Simulation summary

the gas-phase dissociative ionization e⁻ + MoCl4(OMe) → MoCl3(OMe)⁺ + Cl + 2 e⁻ was studied in CCSD(T)//ωB97X-D3(BJ) (remark: not checked against measurements; some of this molecule's thresholds have a large triples correction), where its thermodynamic energy threshold E_thr at 0 K equals 10.42 eV.
the gas-phase dissociative ionization e⁻ + FeCp(CO) → Fe(CO)⁺ + Cp + 2 e⁻ was studied in CCSD(T)//ωB97X-D3(BJ) (remark: not checked against measurements; a large triples correction), where its thermodynamic energy threshold E_thr at 0 K equals 11.10 eV.
the gas-phase dissociative ionization e⁻ + V(OH)(OEt)3 → V(OEt)3 + OH⁺ + 2 e⁻ was studied in PBE0-D3(BJ)//ωB97X-D3(BJ) (remark: not checked against measurements), where its thermodynamic energy threshold E_thr at 0 K equals 16.82 eV.
the gas-phase dissociative electron attachment e⁻ + Co(CO)2(NO)(NMe3) → Co(CO)(NO)(NMe3)⁻ + CO was studied in B2GP-PLYP-D3(BJ)//ωB97X-D3(BJ) (remark: not checked against measurements), where its thermodynamic energy threshold E_thr at 0 K equals 1.03 eV.
dissociative electron capture by gaseous Y(NCO)3 to form the Y(NCO)2⁻ anion and neutral NCO was studied in r²SCAN-D4//ωB97X-D3(BJ) (remark: not checked against measurements), where its thermodynamic energy threshold E_thr at 0 K equals 3.88 eV.
the gas-phase dissociative ionization e⁻ + PGMEA → CH3OCH2CH(CH3)OCO + CH3⁺ + 2 e⁻ (parent molecule: 1-methoxy-2-propyl acetate) was studied in CCSD(T)//ωB97X-D3(BJ), where its thermodynamic energy threshold E_thr at 0 K equals 13.80 eV.
the gas-phase dissociative electron attachment e⁻ + TeH(hmds) → TeH⁻ + hmds (hmds: bis(trimethylsilyl)amido) was studied in B2GP-PLYP-D3(BJ)//ωB97X-D3(BJ) (remark: not checked against measurements), where its thermodynamic energy threshold E_thr at 0 K equals 0.47 eV.
the gas-phase ion-pair formation e⁻ + SeMePh → SePh⁻ + CH3⁺ + e⁻ was studied in ωB97M-V//ωB97X-D3(BJ) (remark: not checked against measurements), where its thermodynamic energy threshold E_thr at 0 K equals 10.04 eV.
the gas-phase dissociative electron attachment e⁻ + VHEt3 → VHEt2⁻ (rearranged) + C2H5 was studied in B2GP-PLYP-D3(BJ)//ωB97X-D3(BJ) (remark: not checked against measurements), where its thermodynamic energy threshold E_thr at 0 K equals 1.10 eV.
Within PBE0-D3(BJ)//ωB97X-D3(BJ), the gas-phase ion-pair formation e⁻ + SiH3(NMe2) → SiH3⁻ + NMe2⁺ (rearranged) + e⁻ (remark: not checked against measurements) is found to have a thermodynamic energy threshold E_thr at 0 K of 8.17 eV.
the gas-phase ion-pair formation e⁻ + TeMe(SMe) → TeMe⁻ + SMe⁺ (rearranged) + e⁻ was studied in ωB97M-V//ωB97X-D3(BJ) (remark: not checked against measurements), where its thermodynamic energy threshold E_thr at 0 K equals 8.33 eV.
Within PBE0-D3(BJ)//ωB97X-D3(BJ), the gas-phase dissociative ionization Nb(tBu)Cl4 + e⁻ → NbCl4⁺ + tBu + 2 e⁻ (remark: not checked against measurements) is found to have a thermodynamic energy threshold E_thr at 0 K of 8.87 eV.
the gas-phase dissociative electron attachment e⁻ + Mo(C2Me2)(CO)5 → Mo(C2Me2)(CO)4⁻ + CO (C2Me2: 2-butyne) was studied in r²SCAN-D4//ωB97X-D3(BJ) (remark: not checked against measurements), where its thermodynamic energy threshold E_thr at 0 K equals 0.06 eV.
Within PBE0-D3(BJ)//ωB97X-D3(BJ), the gas-phase ion-pair formation e⁻ + MgCp(NEt2) → Mg(NEt2)⁺ (rearranged) + Cp⁻ + e⁻ (remark: not checked against measurements) is found to have a thermodynamic energy threshold E_thr at 0 K of 8.40 eV.
Within ωB97M-V//ωB97X-D3(BJ), the gas-phase ion-pair formation e⁻ + CoCp(NCMe) → CoCp⁻ + MeCN⁺ + e⁻ (NCMe: acetonitrile) (remark: not checked against measurements; a ground state's spin is unsure; a structure keeps a stray imaginary mode) is found to have a thermodynamic energy threshold E_thr at 0 K of 12.57 eV.
Within PBE0-D3(BJ)//ωB97X-D3(BJ), the gas-phase dissociative electron attachment e⁻ + SbH(iPr)2 → SbH(iPr)⁻ + iPr (remark: not checked against measurements) is found to have a thermodynamic energy threshold E_thr at 0 K of 0.95 eV.
the gas-phase dissociative ionization e⁻ + Ni(OH)(iPr-amd) → Ni(OH)⁺ + iPr-amd + 2 e⁻ (iPr-amd: N,N'-diisopropylacetamidinato) was studied in B2GP-PLYP-D3(BJ)//ωB97X-D3(BJ) (remark: not checked against measurements), where its thermodynamic energy threshold E_thr at 0 K equals 12.37 eV.
the gas-phase dissociative electron attachment e⁻ + TeMe(OSiMe3) → TeMe + OSiMe3⁻ was studied in PBE0-D3(BJ)//ωB97X-D3(BJ) (remark: not checked against measurements), where its thermodynamic energy threshold E_thr at 0 K equals -0.09 eV.
Within B2GP-PLYP-D3(BJ)//ωB97X-D3(BJ), the gas-phase dissociative electron attachment e⁻ + RuH(iPr-amd)(CO)2 → Ru(iPr-amd)(CO)2 + H⁻ (iPr-amd: N,N'-diisopropylacetamidinato) (remark: not checked against measurements) is found to have a thermodynamic energy threshold E_thr at 0 K of 2.34 eV.
Within CCSD(T)//ωB97X-D3(BJ), the gas-phase dissociative ionization e⁻ + InMe2(iBu) → InMe2⁺ + iBu + 2 e⁻ (remark: not checked against measurements) is found to have a thermodynamic energy threshold E_thr at 0 K of 8.49 eV.
Within B2GP-PLYP-D3(BJ)//ωB97X-D3(BJ), the gas-phase dissociative electron attachment e⁻ + AsCl2(NiPr2) → AsCl(NiPr2) + Cl⁻ (remark: not checked against measurements) is found to have a thermodynamic energy threshold E_thr at 0 K of -0.22 eV.
the gas-phase dissociative ionization e⁻ + Zr(OMe)4(NHMe2) → Zr(OMe)3(NHMe2)⁺ + OCH3 + 2 e⁻ was studied in ωB97M-V//ωB97X-D3(BJ) (remark: not checked against measurements), where its thermodynamic energy threshold E_thr at 0 K equals 8.97 eV.
Within B2GP-PLYP-D3(BJ)//ωB97X-D3(BJ), the gas-phase dissociative ionization e⁻ + CoCp(chd) → CoCp⁺ + chd + 2 e⁻ (chd: 1,3-cyclohexadiene) (remark: not checked against measurements; the double hybrid and the other functionals disagree) is found to have a thermodynamic energy threshold E_thr at 0 K of 10.57 eV.
Within r²SCAN-D4//ωB97X-D3(BJ), the gas-phase dissociative electron attachment e⁻ + La(iPr-fmd)3 → La(iPr-fmd)2 + iPr-fmd⁻ (iPr-fmd: N,N'-diisopropylformamidinato) (remark: not checked against measurements) is found to have a thermodynamic energy threshold E_thr at 0 K of 2.79 eV.
the gas-phase dissociative electron attachment e⁻ + GaPhCl2 → GaCl2 + Ph⁻ was studied in CCSD(T)//ωB97X-D3(BJ) (remark: not checked against measurements), where its thermodynamic energy threshold E_thr at 0 K equals 2.67 eV.
Within r²SCAN-D4//ωB97X-D3(BJ), the gas-phase dissociative electron attachment e⁻ + CrO2(OH)(OtBu) → CrO2(OtBu)⁻ + OH (remark: not checked against measurements; the double hybrid and the other functionals disagree) is found to have a thermodynamic energy threshold E_thr at 0 K of 1.62 eV.
Within PBE0-D3(BJ)//ωB97X-D3(BJ), the gas-phase dissociative electron attachment e⁻ + TePhCl → TePh + Cl⁻ (remark: not checked against measurements) is found to have a thermodynamic energy threshold E_thr at 0 K of -0.94 eV.
Within B2GP-PLYP-D3(BJ)//ωB97X-D3(BJ), the gas-phase dissociative electron attachment e⁻ + Co(CO)2(NO)(PMe3) → Co(CO)2(NO)⁻ + PMe3 (remark: not checked against measurements) is found to have a thermodynamic energy threshold E_thr at 0 K of 0.37 eV.
Within PBE0-D3(BJ)//ωB97X-D3(BJ), the gas-phase dissociative electron attachment e⁻ + VH(vinyl)3 → VH(vinyl)2 + C2H3⁻ (remark: not checked against measurements) is found to have a thermodynamic energy threshold E_thr at 0 K of 1.58 eV.
the gas-phase dissociative electron attachment e⁻ + Co(CO)(NO)(NCMe) → Co(CO)(NCMe)⁻ (rearranged) + NO (NCMe: acetonitrile) was studied in r²SCAN-D4//ωB97X-D3(BJ) (remark: not checked against measurements; a ground state's spin is unsure), where its thermodynamic energy threshold E_thr at 0 K equals 1.28 eV.
Within CCSD(T)//ωB97X-D3(BJ), the gas-phase dissociative ionization e⁻ + SiCl4(NHMe2) → SiCl4⁺ + HNMe2 + 2 e⁻ (remark: not checked against measurements) is found to have a thermodynamic energy threshold E_thr at 0 K of 11.72 eV.
the gas-phase dissociative electron attachment e⁻ + CoCp(C2Me2)(CO) → Co(C2Me2)(CO) + Cp⁻ (C2Me2: 2-butyne) was studied in B2GP-PLYP-D3(BJ)//ωB97X-D3(BJ) (remark: not checked against measurements; the double hybrid and the other functionals disagree; spin-contaminated; an electronic state is unsure), where its thermodynamic energy threshold E_thr at 0 K equals 2.93 eV.